N on O's site with added H near the interface of amorphous SiO2 on amorphous InGaZnO4, 1.3 Å into the amorphous InGaZnO4 from interface 1 / DFT (r2SCAN) (remark: one site in one model; not checked against measurements) / hydrogen binding energy with respect to interstitial H 6.0 Å into amorphous InGaZnO4 (positive = bound), Fermi level at the conduction-band minimum of amorphous InGaZnO4: 1.33 eV
a rearranged form of fluorinated α-Al2O3(1-102), with terminal F and bridging F, after replacing 4.9 O per nm² by 2 F each, 1.22 nm² cell / r²SCAN+rVV10 (remark: a rebuilt layer, which a real surface needn't reach) / mean net atomic charge (Bader) before modification, surface Al that gains 1 added F neighbors: 2.60 e / mean net atomic charge (Bader) after modification, surface Al with 1 added F neighbors: 2.62 e / average length of intact back bonds to F and O before modification, for surface Al that bonds to 1 added F: 1.836 Å / modified-surface average length of uncleaved back bonds to fluorine and oxygen, for surface aluminum bound to 1 of the introduced fluorine atoms: 1.869 Å
polar orthorhombic (Pca21) ZrO2 with N on 1.56% of the anion sites and H on 1.56% of the anion sites, stress-free, Zr32O62NH cell, uniform polarization reversal with the polar and spacer layers swapping roles / r²SCAN+rVV10 / mean anion displacement relative to the cations: 0.572 Å / anion effective charge Z_eff averaged over its displacement: -1.97 e
a-Si2N2O (1.7 NH2 nm⁻², 3.4 OH nm⁻², 3.4 NH nm⁻²), etch step (*N)(*O)2Si(NH2) + HF(g) → (*O)2SiF(NH2) + *NH (HF breaking the Si-N back bond, with a neighbouring group of the surface as the proton's relay), site: Si, initial bonds: O 1.63 Å, O 1.64 Å, N 1.71 Å, N 1.72 Å, bond broken: 1.72 Å, cell area: 1.18 nm² / r²SCAN+rVV10 (remark: one patch of a glass that a learned potential made; one site of one small amorphous model; the surface is metastable, as it has a lower form) / HOMO level of the slab before the etch step (E_vac = 0): -5.58 eV / LUMO level of the slab before the etch step (E_vac = 0): -1.14 eV
hexagonal La2O3 (space group P-3m1), Ge on La's site, net spin 0 μB at charge +1 and 1 μB at charge 0 / HISS (remark: one charge is never the lowest (negative U); the carrier changes its orbital on the way; from an extrapolated curve; such barriers missed their lab check, and real ones can be far lower) / classical e⁻ capture barrier (CCD curve crossing, q_initial = +1): 0.10 eV / Marcus-theory energy barrier to electron capture, initial charge +1: 0.11 eV
gaseous Ta(NEt)F3, name: (ethylimido)trifluorotantalum / binary-encounter-Bethe (BEB) theory on G0W0 levels//ωB97X-D3(BJ) (remark: not checked against measurements) / peak electron-impact total ionization cross section (TICS): 15.2 Å² / electron kinetic energy at the ionisation cross-section peak (E_peak): 91 eV
the reaction H2* → 2 H* on Mo(110) precovered with 3.6 PF3 per nm², 1.12 nm² cell / harmonic transition-state theory on r²SCAN+rVV10//rev-vdW-DF2 (remark: the same calculation in rev-vdW-DF2 missed its lab check on clean surfaces' barriers) / log10 k_b (s⁻¹ per site, unit coverages) at 300 °C: 3.3
thermal ALD of NiAl on Al/Ni-terminated NiAl(110) from Ni(dmap)2, then AlCl3, then H2, doses: 10 Pa for 2 s then 100 Pa for 10 s then 100 Pa for 10 s, with 5 s purges, dmap: 1-dimethylamino-2-propoxide / a mean-field microkinetic model on rev-vdW-DF2 (worse than guessing on published processes) (remark: this model missed its lab check; growth from the precursor alone may be false; the model has no sink for the precursor's carbon, so any that stays limits growth; saturation is unsure, as dense layers rebuild the surface; self-limited growth, off the film's composition, with solid Al2O3 favoured; not yet steady; growth that counts as self-limited may still rise with the dose) / net Al gain per ALD cycle at a substrate temperature of 300 °C: 0.85 atoms/nm² / net Ni gain per ALD cycle at a substrate temperature of 300 °C: 2.5 atoms/nm²